Simulation summary

alpha-quartz silica in P3221, C_{O}, total magnetization (μB): 1 for q = +1, 2 for q = 0, metastable minimum for q = 0 by HSE06 (remark: one charge is never the lowest (negative U)) → ε(+/0) − Ev 4.93 eV, Ec − ε(+/0) 2.89 eV
Al2Y in Fd-3m, complex of one Y atom on an Al site and one Al vacancy by r²SCAN (remark: this method missed its lab check on diffusion in compounds) → E_f,eff (300 °C, stoichiometric composition) 3.28 eV
a free-standing (001) film of 6 cation layers cut from tetragonal (P42/nmc) HfO2, indexed on a 3.6 × 3.6 × 5.2 Å cell, with 1 H2O taken up on each face per 25 Å² cell by r2SCAN+rVV10 (remark: not checked against measurements; the film left that phase as it relaxed, and what it became depends on the search) → CN_eff (cation layer 1 from the surface, two-face average) 6.2, CN_eff (cation layer 2 from the surface, two-face average) 6.6, CN_eff (cation layer 3 from the surface, two-face average) 6.8
N DB with two Ga back bonds and one Al back bond near the Si3N4/Al0.25Ga0.75N interfaces on the polar faces, 0.8 Å into the Al0.25Ga0.75N from interface 2, the N face, (000-1), of Al0.25Ga0.75N against Si3N4, total charge 0, reaction: N• + H2 → N-H + H by r2SCAN+rVV10 + transition-state theory with a kT/h prefactor (remark: one path at one site in one model; the released atom ends up bonded, not free; more than one step, with one saddle converged; not checked against measurements) → common logarithm of the forward rate coefficient in s⁻¹, with zero-point correction, at 125 °C 9.2, common logarithm of the forward rate coefficient in s⁻¹, with zero-point correction, at 400 °C 10.9, log10(k_rev/s⁻¹) with zero-point energy correction at 125 °C 4.5, log10(k_rev/s⁻¹) with zero-point energy correction at 400 °C 8.2
CoSi2(111) without adsorbates, its outer trilayer consisting of one Co plane between two Si planes, N atom (bonded to H and 2 C) of intact adsorbed pyrrole, coverage 0.91 × 10¹⁴ cm⁻² by RPBE ΔSCF on r2SCAN+rVV10 geometries (remark: not checked against measurements) → core-level N 1s binding-energy shift (relative to N bonded to H and 2 C in gaseous pyrrole, after adding the adsorbate-free surface's work function) -1.18 eV
cubic Y2O3 in Ia-3, interstitial O next to interstitial O, in its lowest form at each charge by HSE06 (remark: not checked against measurements) → lowest principal value of the force dipole tensor at defect charge q = 0 (positive when it dilates the crystal) 5.0 eV, intermediate principal elastic dipole component, charge 0 (sign convention: positive = expansive) 16.4 eV, largest principal value of the elastic dipole tensor in charge state 0 (positive for lattice expansion) 19.9 eV
β-Si3N4 in P63/m, interstitial Ta, in its lowest form at each charge by DD-r2SCAN (remark: the supercell may bias an open shell's anisotropy; not checked against measurements) → linear strain dependence of the formation energy under in-plane biaxial tension on (001), defect charge +1, Fermi level pinned at the valence band edge -52 meV/%, dE_f/dε for uniaxial stress ∥ [100] (ε > 0 in tension, q = +1, EF = E_VBM, min. over orientations) -66 meV/%, strain coefficient of the formation energy (tension positive) for uniaxial loading along [100] with free lateral relaxation, most positive over orientations, charge +1, Fermi level at EV 16 meV/%
AlN in P63mc, recoiling Al atom, wurtzite structure, bonded to 4 N, 192-atom cell at 0 K, kicked along [0.91 -0.22 -0.69 -1], 48° from pointing at a bonded neighbour, on a line that passes 0.9 Å from the N atom 4.3 Å ahead, one trajectory after a recoil of 42.8 eV by r2SCAN molecular dynamics → time of maximum E_pot 48.6 fs, distance between the recoiling atom and its original site at the time of maximum PE 3.84 angstrom, shortest Al-Al interatomic distance in the supercell during the trajectory 1.62 angstrom, d_min(Al–N) reached in the cell 1.44 angstrom, shortest N-N interatomic distance in the supercell during the trajectory 2.28 angstrom
ZrO2 (polar orthorhombic, Pca2_1) co-doped with Al on 3.12% and Y on 3.12% of cation sites, with charge-compensating vacancies on 1.56% of the O sublattice, 0 GPa, one Zr30AlYO63 quasirandom supercell, spatially uniform +P to −P switching, cross-plane oxygen motion through Pbcm by PBEsol (remark: not checked against measurements) → polarisation switching barrier 120.4 meV per formula unit, total energy change on polarization reversal with the dopant configuration frozen -0.2 meV per formula unit, spontaneous polarisation along c, taken as half the switched charge 69.6 μC/cm²
gaseous IrCp(PF3)⁺, doublet, cation of: (cyclopentadienyl)(trifluorophosphine)iridium by ωB97X-D3(BJ) → net Hirshfeld charge on the Ir atom 0.27 e, Hirshfeld (stockholder) charge of coordinated cyclopentadienyl 0.48 e, PF3 ligand charge (Hirshfeld) 0.25 e, spin population (Hirshfeld) of the iridium atom 0.64, Hirshfeld ρ_spin(Cp) 0.27, Hirshfeld spin population on the trifluorophosphine ligand 0.08
D022 VNi3, r2SCAN-optimized geometry by PBEsol → vF (Fermi-surface average) 3.53 ×10⁵ m/s
Si(100)-(2×1):F with F–Si–Si–F dimers, surface Si atom (bonded to 3 Si, and to C of the adsorbate; 1.4 Å below the adsorbate-free surface's top heavy atom) beside reacted AlMe2Cl (split into CH3AlClF (with F from the slab, on F) and CH3 (on Si)), coverage 0.85 × 10¹⁴ cm⁻² by HSE06 ΔSCF on r2SCAN+rVV10 geometries (remark: its lab check passed, but had no case like this; other products may be lower) → binding energy Eb of the silicon 2p3/2 level with respect to the vacuum level of the surface without adsorbates (calibrated to one measured line) 105.84 eV, XPS chemical shift of Si 2p3/2 from the substrate component 0.12 eV
monoclinic (P21/c) HfO2 with Y on 6.25% of the cation sites and Nb on 6.25% of the cation sites, stress-free, one quasi-random Hf28Y2Nb2O64 cell by HSE06 → orientationally averaged static dielectric constant, clamped cell 18.1, smallest principal static relative permittivity, strain-clamped 14.9, intermediate principal component of the static permittivity tensor (clamped) 18.7, maximum principal value of the clamped static dielectric tensor (constant strain) 20.5
anatase polymorph of TiO2 with substitution of 1 Ti by Y and 1 O by F in every 8 formula units, stress-free Cm phase, most stable arrangement tested, ideal anatase frame with a ≤ b by r2SCAN+rVV10 (remark: not checked against measurements; functionals give different space groups; includes local shifts around the defects) → average a-axis polar displacement of titanium atoms 0.010 angstrom, average polar displacement of Ti along b 0.000 angstrom, mean polar displacement Δ_Ti along c 0.054 angstrom
tin on the indium site with added hydrogen near the interface of a-HfO2 on a-In2O3, 0.3 Å into the a-In2O3 from interface 1 by HSE06 (remark: one site in one model; its depth differs with its charge; not checked against measurements) → H binding energy relative to interstitial H 4.9 Å into a-In2O3, positive if bound, EF at the VBM of a-In2O3 -0.47 eV, hydrogen binding energy with respect to interstitial H 4.9 Å into amorphous In2O3 (positive = bound), Fermi level in the middle of the amorphous In2O3 band gap -0.47 eV, energy to release H to an interstitial site 4.9 Å into amorphous In2O3, Fermi level at the CBM of amorphous In2O3 -0.47 eV
gaseous SnCl3(OEt) by PBE0-D3(BJ) → permanent electric dipole moment 2.06 D, highest occupied molecular orbital eigenvalue, ε_HOMO -8.65 eV, calculated E_LUMO − E_HOMO 5.97 eV, zero-point vibrational correction 194.0 kJ mol⁻¹, standard entropy S° at 298 K 442 J/(mol K), harmonic frequency of the strongest IR band 1097 1/cm
ferroelectric Pca2_1 Hf0.5Zr0.5O2(001) film sandwiched between W(110) electrodes under short-circuit conditions, 8 cation planes thick, ordered alloy, bcc W strained to fit the film, abrupt single-domain model, polarization counted from cubic fluorite, with Ti in place of all the outermost cations at its top interface, polarized toward the top interface, at the interface that the polarization points toward by r2SCAN+rVV10 (remark: not checked against measurements; the film reconstructed here) → interplanar distance from the film's interfacial cation layer to the nearest electrode plane 2.41 angstrom, electrode rumpling (first atomic layer) 0.36 angstrom, electrode Bader charge (half nearest the interface) 1.43 e/nm², average net charge on the film's outermost oxygen atoms from Bader analysis -1.20 e, maximum height of the film's O atoms above its outermost cation plane 1.17 angstrom
atomic F adsorbed on N-terminated ε-TaN(10-11) by rev-vdW-DF2 → ΔZPE of adsorption 0.05 eV, net adsorbate charge (Bader partitioning of the electron density) -0.68 e, ΔΦ upon adsorption (1 adsorbate per 1.12 nm²) 0.33 eV, largest harmonic frequency of the adsorbed species 580 1/cm
amorphous Al2O3 with 7.2×10¹⁴ OH/cm², reaction O-[C3H7Cl2Si]* + MoCl5 → O-MoCl4* + [C3H7Cl2Si]Cl at a full inhibitor layer of trichloro(propyl)silane (bound by Si(nPr)Cl3 + H* → SiC3H7Cl2* + HCl; 2.7 per nm²), supercell area 1.11 nm², p_gas = 10 Pa by transition-state theory on rev-vdW-DF2//r2SCAN+rVV10 (remark: not checked against measurements; one patch of a glass that a learned potential made; the slab has a lower form; with estimated vibrations) → log10 of the forward rate constant from the adsorbed state (s⁻¹) at 400 °C -1.3
amorphous InZnO_x (In/Zn = 1/3), Zn atom (bonded to 4 O; 2.98 Å from the defect) at an O vacancy holding two H (charge 0; as two H on metals; the missing O was bonded to 3 In and 1 Zn; nearest metals In at 2.1 Å, Zn at 2.1 Å, In at 2.2 Å, In at 2.6 Å and Zn at 2.9 Å) by r²SCAN (remark: such values missed their lab check; a learned potential made the glass) → nuclear quadrupole coupling constant C_Q of ⁶⁷Zn 13.5 MHz, quadrupolar asymmetry parameter ηQ 0.57
antimony interstitial in hydrogenated silicon nitride glass (SiN:H), 20 at.% hydrogen, q = +1, midgap Fermi level, mean over the most stable site in each supercell by r2SCAN+rVV10 on r2SCAN geometries (remark: not checked against measurements; the glass is a bond-switching model; the guest binds to a flaw of the glass in some cells) → solution energy with respect to elemental bulk Sb 2.27 eV, incorporation energy relative to an isolated Sb atom -0.52 eV
InGaZnO4 (amorphous), O atom (bonded to 1 In, 1 Ga and 2 Zn; 3.32 Å from the defect) at an O vacancy (charge 0; the missing O was bonded to 3 In and 1 Ga; nearest metals Ga at 1.4 Å, In at 1.9 Å, In at 2.2 Å, In at 2.6 Å and Ga at 3.4 Å) by HSE06 on r2SCAN geometries (remark: such values missed their lab check; a learned potential made the glass) → ¹⁷O quadrupole coupling constant (C_Q) -3.00 MHz
GaAs (gallium arsenide), As_{Ga}–O_{As} pair, global-minimum configuration found for each charge state by HSE06 (remark: a charge isn't stable at this strain) → change in defect formation energy at +1.5% volumetric strain under hydrostatic deformation, charge state -1, Fermi level at the VBM 88 meV, strain-induced change in formation energy of the defect in charge state -1 with the Fermi level at the valence band maximum, most favourable orientation, (001) biaxial strain of +2% -151 meV
AlI3(a) → AlI2(a) + I(a) on CoAl(110)-Al/Co by r2SCAN+rVV10//rev-vdW-DF2 (remark: the same calculation in rev-vdW-DF2 missed its lab check; it probably has a faster way to split; the slab's lower magnetic state isn't used) → TS energy vs. gas-phase reactant -3.71 eV
Co (cobalt) in Fm-3m, free-standing (111) slab, 1.2 nm thick,, number of atomic layers N = 6 by PBEsol (remark: not checked against measurements) → energy ΔE above the bulk crystalline phase (T = 0 K) 0.263 eV per atom, excess energy per unit nominal surface area at 0 K 2.44 J/m²
CsCl-type RhAl(110) with 4.0 O atoms per nm², deposited at random and annealed, mean of 2 samples, 100 Å² surface cell by r²SCAN → mean Al-O nearest-neighbour distance for bonds between added atoms and the substrate 1.77 angstrom, mean Rh-O nearest-neighbour distance for bonds between added atoms and the substrate 2.25 angstrom
the reaction CH2CHCHCH2* → CH2CHCHCH* + H* on Ru(0001) by rev-vdW-DF2 (remark: this method missed its lab check) → barrier height from the adsorbed reactant to the transition state 0.34 eV, TS energy vs. gas-phase reactant -2.16 eV
the aqueous cleavage of the Ge-Si bond of GeHF2-SiH3 (a cluster model of SiGe) by HF, 3 further explicit waters, etchant at 1 mol/L, direct path with no adduct by ωB97M-V/SMD//B3LYP-D4 (remark: this method missed its lab check) → ΔGRC relative to isolated reactants (T = 25 °C) 19.9 kJ mol⁻¹, free energy of activation for Ge–F bond formation with Ge–Si bond cleavage and 3 hydrogen transfers at 25 °C, measured from the isolated reactants 186.1 kJ mol⁻¹, Gibbs energy ΔG of the post-reactive complex relative to the reactants at infinite separation (25 °C) -1.2 kJ mol⁻¹
the gas-phase dissociative electron attachment e⁻ + iBu → Me2C=CH2 + H⁻, parent molecule: isobutyl radical by r2SCAN-D4//ωB97X-D3(BJ) (remark: not checked against measurements) → thermochemical reaction threshold ΔE(0 K) 0.76 eV
(10-10) surface of fluorinated wurtzite-type ZnO, 11.9 F atoms/nm², top Zn atom (originally bonded to 4 F and 1 O) carrying 2 OCH3 (the surface has 2 F fewer), lateral cell area of 1.34 nm² by r2SCAN+rVV10 (remark: the surface is metastable, as it has a lower form) → Bader partial charge on the zinc atom 1.39 e, net Bader charge of all ligands -1.26 e, displacement of the Zn atom away from the surface -0.04 angstrom, shortest bond distance from the Zn atom to the surface 1.99 angstrom, remaining surface coordination of the Zn atom, ligands excluded 3
bare Mo(110), reaction [C5H13O2Si]* + Mo(PhEt)2 → [C5H13O2Si]Mo(PhEt)* + PhEt (Mo(PhEt)2 = bis(ethylbenzene)molybdenum) at a full inhibitor layer of trimethoxy(propyl)silane (bound by Si(nPr)(OMe)3 → SiC5H13O2* + CH2O* + ½ H2; 2.0 per nm²), 1.54 nm² cell, gas at 10 Pa by transition-state theory on r2SCAN+rVV10 (remark: not checked against measurements; from a constrained structure, not a true saddle; with estimated vibrations) → log10(A / s⁻¹) for the reaction from the adsorbed state at 250 °C 12.5, log10 of the forward rate constant from the adsorbed state (s⁻¹) at 250 °C -2.5
gaseous di-sec-butylamine (HNsBu2), C atom (bonded to H, N and 2 C; one of 2 alike), isolated molecule by RPBE ΔSCF on r2SCAN+rVV10 geometries → C 1s binding energy (referenced to the vacuum level, calibrated to one measured line) 290.91 eV, C 1s XPS peak shift in binding energy, referenced to C with 4 bonded H neighbours in CH4 vapour 0.07 eV